{"compound": "InxAl1−xN (x = 0.1875)–gallium nitride heterointerface, (10−10) orientation, at the in-plane lattice constant of GaN", "method": "HSE06+SOC", "remark": "this method failed a lab check: barrier for holes", "valence band offset ΔE_v (positive if lower in GaN) [eV]": -0.377}
{"compound": "LiTa3O8", "space_group": "C2/c", "method": "DFT-r2SCAN", "mean phonon frequency ⟨ω⟩ for Ta atoms [cm^-1]": 177}
{"compound": "AlNi2La5", "space_group": "I4/mcm", "method": "DFT-r2SCAN", "absolute value of the nuclear quadrupole coupling constant of aluminum [MHz]": 2.21, "highest zero-field quadrupole resonance frequency of the Al nuclei [MHz]": 0.664}
{"compound": "Au2CoLa6N", "space_group": "P2_1/c", "method": "DFT-r2SCAN", "gold electric field gradient (V_zz) [×10²¹ V/m²]": -13.9, "asymmetry parameter of the electric field gradient at Au": 0.85}
{"compound": "Ga5As3S3", "space_group": "Pmm2", "method": "r²SCAN+SOC", "intrinsic carrier concentration at 600 K [cm⁻³]": 6.8e+13}
{"compound": "Co2La8C", "space_group": "C2/m", "method": "DFT-r2SCAN", "cobalt electric field gradient (V_zz) [×10²¹ V/m²]": -5.75, "asymmetry parameter of the electric field gradient at Co": 0.48, "absolute value of the nuclear quadrupole coupling constant of cobalt [MHz]": 58.4, "highest zero-field quadrupole resonance frequency of the Co nuclei [MHz]": 12.2, "carbon electric field gradient (V_zz) [×10²¹ V/m²]": 0.35, "asymmetry parameter of the electric field gradient at C": 0.27}
{"compound": "defect chalcopyrite ZnGa2Se4", "space_group": "I-4", "method": "DFT-r2SCAN", "polaron mass for holes [m0]": 0.94}
{"compound": "AlAsO4", "space_group": "I-4", "system": "at 300 kelvin", "method": "DFT-r2SCAN", "κ_lat (a axis) [W/(m·K)]": 16, "b-axis lattice thermal conductivity [W/(m·K)]": 16, "lattice thermal conductivity along [001] [W/(m·K)]": 9.8}
{"compound": "Co7W", "space_group": "P-6m2", "method": "r²SCAN+SOC", "m_L(W) with spins along the c direction [μ_B]": 0.025, "μ_orb of W (spins ∥ a) [μ_B]": 0.040}
{"compound": "PtPd4Ba7", "space_group": "Cm", "method": "DFT-r2SCAN", "platinum electric field gradient (V_zz) [×10²¹ V/m²]": 6.29, "asymmetry parameter of the electric field gradient at Pt": 0.42}
{"compound": "InHg2AgTe4", "space_group": "I-42m", "method": "r²SCAN+rVV10", "mercury electric field gradient (V_zz) [×10²¹ V/m²]": -0.65, "asymmetry parameter of the electric field gradient at Hg": 0.00, "absolute value of the nuclear quadrupole coupling constant of mercury [MHz]": 6.11, "highest zero-field quadrupole resonance frequency of the Hg nuclei [MHz]": 3.06}
{"compound": "Bi2AuPdBa", "space_group": "P2_1/m", "method": "r²SCAN+rVV10", "gold electric field gradient (V_zz) [×10²¹ V/m²]": 2.42, "asymmetry parameter of the electric field gradient at Au": 0.81, "absolute value of the nuclear quadrupole coupling constant of gold [MHz]": 32.0, "highest zero-field quadrupole resonance frequency of the Au nuclei [MHz]": 17.7}
{"compound": "a-Ge33.33O66.67 (at.%)", "system": "carbon atom occupying an oxygen site (CO)", "method": "DFT-HSE06", "remark": "this method missed its lab check; a learned potential made the glass; often inside a band", "site-to-site standard deviation of the vertical transition level (-1 → -2) relative to the valence band maximum [eV]": 0.18}
{"compound": "Sc4Te5S", "space_group": "C2/m", "method": "r²SCAN+SOC", "remark": "The undoped crystal's own electrons and holes change the coefficient by 10 μV/K or more up to 10²¹ per cm³ at 300 K, up to 10²¹ at 600 K and up to 10²¹ at 900 K, and the second set's often at heavier doping and lower temperature too. Those values, of which some even have their sign reversed, hang on the overlap, and on giving electrons and holes the same relaxation time. r2SCAN can close a real gap", "intrinsic Seebeck coefficient at room temperature with DOS scattering [μV K⁻¹]": -10}
{"compound": "delafossite ScAgO2", "system": "neutral scandium vacancy defect (VSc), Sc-rich limit", "method": "DFT-r2SCAN", "remark": "ends as Ag on Sc's site beside a vacancy of Ag", "net moment change [μ_B]": 1}
{"compound": "TiS3", "space_group": "Cmcm", "method": "r²SCAN+rVV10 shifted to the HSE06 gap", "α_direct at λ = 589 nm [per μm]": 10}
{"compound": "GaCoCu2", "space_group": "F-43m", "method": "r²SCAN+SOC", "magnetic anisotropy constant K [MJ/m³]": 0.14, "E_MAE [meV per magnetic atom]": 0.042}
{"compound": "Os4Pr3Ge13", "space_group": "Pm-3n", "system": "189Os Mössbauer spectrum", "method": "DFT-r2SCAN", "eQV_zz(Os) [mm/s]": 4.29, "osmium electric field gradient (V_zz) [×10²¹ V/m²]": 6.02, "asymmetry parameter of the electric field gradient at Os": 0.00}
{"compound": "CrCuTlS3", "space_group": "P2_1/m", "method": "r²SCAN+SOC", "magnetic anisotropy constant K [MJ/m³]": 0.0017, "E_MAE [meV per magnetic atom]": 0.0013}
{"compound": "Al3Ir2Ba2", "space_group": "C2/m", "method": "DFT-r2SCAN", "iridium electric field gradient (V_zz) [×10²¹ V/m²]": -30.8, "asymmetry parameter of the electric field gradient at Ir": 0.96}
{"compound": "TiZrPb2O6", "space_group": "R3m", "system": "tungsten interstitial (W_{i}), in the growth limit that most favours this defect", "method": "r²SCAN with HSE06 band edges", "remark": "further charges may be stable", "charge-state 0 formation energy (E_F at the VB maximum) [eV]": 7.91, "charge-state -1 formation energy (E_F at the VB maximum) [eV]": 11.10, "charge-state -2 formation energy (E_F at the VB maximum) [eV]": 14.54}
{"compound": "Sm3SbO3", "space_group": "C2/m", "method": "DFT-r2SCAN", "energy above the convex hull [meV/atom]": 23, "spin-orbit-corrected formation energy per atom [eV/atom]": -3.037}
{"compound": "Cd4OS3", "space_group": "Pmn21", "method": "HSE06+SOC", "S_a (undoped, 900 K) [μV K⁻¹]": -712, "Seebeck tensor component S_bb at 900 K without doping [μV K⁻¹]": -826, "S_c (undoped, 900 K) [μV K⁻¹]": -849}
{"compound": "Ti3CoNi2", "space_group": "P-3m1", "method": "r²SCAN+SOC", "magnetic anisotropy constant K [MJ/m³]": -0.0075, "E_MAE [meV per magnetic atom]": -0.0015}
{"compound": "SnMgCu2Te4", "space_group": "I-42m", "system": "antimony atom occupying a tin lattice site (SbSn)", "method": "DFT-HSE06", "(+/0) donor level above the valence band [eV]": 0.36, "donor ionization energy (+/0) [eV]": 0.57, "acceptor ionization energy (0/−) [eV]": 0.84, "(0/−) acceptor level below the conduction band [eV]": 0.09}
{"compound": "In4AuAg3Ba2", "space_group": "P-4m2", "system": "197Au Mössbauer spectrum", "method": "DFT-r2SCAN", "ΔE_Q(Au) [mm/s]": 0.72, "gold electric field gradient (V_zz) [×10²¹ V/m²]": 6.82, "asymmetry parameter of the electric field gradient at Au": 0.00}
{"compound": "SnCuPt6", "space_group": "Fm-3m", "method": "DFT-r2SCAN", "platinum electric field gradient (V_zz) [×10²¹ V/m²]": 8.99, "asymmetry parameter of the electric field gradient at Pt": 0.87}
{"compound": "In9Ga2Bi", "space_group": "P4/mmm", "method": "DFT-r2SCAN", "energy above the convex hull [meV/atom]": 87}
{"compound": "y-Y2Si2O7", "system": "nitrogen atom occupying an oxygen lattice site (NO), 2e site, x = 0.99, y = 0.25, z = 0.34, in the growth limit that most favours the defect", "method": "r²SCAN with HSE06 band edges", "defect formation energy with E_F halfway between the VBM and CBM [eV]": 1.22}
{"compound": "Mg3Sr2Ba2", "space_group": "R-3m", "method": "DFT-r2SCAN", "ρλ along the worst axis [×10⁻¹⁶ Ω m²]": 57.4}
{"compound": "AlCaSiH", "space_group": "P3m1", "system": "at 600 kelvin", "method": "DFT-r2SCAN", "heat-capacity-weighted phonon–phonon linewidth in per cent of frequency": 4.4}
{"compound": "Nd3BeCrS7", "space_group": "P63", "method": "DFT-r2SCAN", "mean-field transition temperature T_MF without 4f moments [K]": 170, "Curie–Weiss temperature excluding 4f moments [K]": -142}